First-principles data

At the DFT-PBEsol level, W substituting for Re in LiBa2ReN4 (space group P21/m) (1 in 4) shows a net spin magnetization integrated over the cell of 1 μB and a max. atomic spin moment m$_s$ of 0.317 μB.
At the r2SCAN+D4 level, a bismuth dopant on a calcium site ($\mathrm{Bi_{Ca}}$) (site 3 of 3) in Ca$_5$ZnO$_6$ (space group C2/m) (1 in 20) shows a calculated largest gap near E$_F$ of 3.260 eV and a calculated HOMO-LUMO energy gap ΔE$_{HL}$ of 0.000 eV.
According to rVV10, a cadmium dopant on a bismuth site ($\mathrm{Cd_{Bi}}$) (site 2 of 3) in nevskite (bismuth monoselenide) (space group P$\bar{3}$m1) (1 in 18) (remark: doubtful) has a net spin magnetization integrated over the cell of 0.362 μB and a max. atomic spin moment m$_s$ of 0.032 μB.
At the HISS level, the Hf$_5$C$_4$N(100) surface (space group C2/m) (4.7 Å film) shows an average DOS within approximately ±0.2 eV of the Fermi level of 0.549 states/eV per atom.
At the DFT-r2SCAN level, CrFe$_4$Al$_6$ (space group Immm) (remark: doubtful: it includes the strain energy of another functional's geometry) shows a mixing enthalpy with respect to Immm Fe$_5$Al$_6$ and Immm Cr$_5$Al$_6$ of 20.86 meV/atom.
At the DFT-PBEsol level, MnFeAu$_4$Pd$_3$ (space group Cm) shows an enthalpy of formation of -0.09 eV/atom.
According to DFT-r2SCAN, the Pt$_5$NiGeSi$_2$(010) surface (space group Amm2) (17.3 Å film) has an average DOS within approximately ±0.2 eV of the Fermi level of 0.237 states/eV per atom.
At the DFT-r2SCAN level, AgSnSiAs$_3$ (space group P1) shows an enthalpy of formation of -0.04 eV/atom.